DFT results

Q: What does HSE06@PBE give for ordered In₀.₂₅Al₀.₇₅P(11-20) (space group #156) (9.9 Å thin film)?
A: The computed smallest direct gap is 2.442 eV.

Q: What does r2SCAN meta-GGA give for ErLaO₃ (space group #156) (remark: doubtful: it includes the strain energy of another functional's geometry)?
A: The formation energy is -3.6 eV/atom.

Task: estimate the DFT (PBE) result for the Sb_Pb defect (site 2 of 2) in CdPb₃S₄ (space group #47) (8.33% Sb-doped).
Answer: lattice constant a 4.125 Å, lattice constant b 5.965 Å, lattice constant c 8.321 Å, mean distance from the doped site to its 6 nearest neighbours 2.850 Å and change in volume per atom 0.166 %

Q: What does r2SCAN meta-GGA give for AlB₂N₃(010) (space group #9) (12.1 Å thin film)?
A: The ionization energy is 5.5 eV.

Task: estimate the DFT (PBEsol) result for the (100) surface of CoAuAs2S2 (space group P21) (11.8 Å film).
Answer: density of states within about 0.2 eV of the Fermi level 0.500 states/eV per atom

Q: What does DFT (PBEsol) give for wurtzite CdSe(11-20) (6.4 Å thin film)?
A: The ionization energy is 5.9 eV.
As measured, CdSe (wurtzite, P63mc) has an ionisation energy of 6.5 eV.

Q: What does DFT-LDA give for ordered InAs₀.₂₅P₀.₇₅ (space group #215)?
A: The computed band gap is 0.3 eV.

Q: What does DFT (PBEsol) give for ordered TiSi₀.₅Ge₀.₅ (space group #12)?
A: The lowest optical phonon at the zone centre (negative if imaginary) is 80.58 cm⁻¹.

Task: estimate the revPBE result for Ag(0001) (space group #166) (7.0 Å thin film).
Answer: work function 4.5 eV
When Ag (Fm-3m) is measured, the work function is 4.7 eV (photoelectric).

Task: estimate the PET-OMat-S (machine-learned potential) result for ordered PbSe₀.₅Te₀.₅(001) (space group #2) (7.3 Å thin film).
Answer: surface energy 0.3 J/m2

Task: estimate the PBEsol+D3 result for a two-dimensional crystal of AlOCl (space group #59) (2 monolayers).
Answer: electron affinity 1.9 eV

Q: What does SevenNet-0+D3(BJ) (machine-learned potential) give for the neutral V_Ga defect (site 1 of 4) in AlGa₂N₃ (space group #156) (relative to the pure elements, supercell of 48 atoms)?
A: The formation energy is 7.5 eV.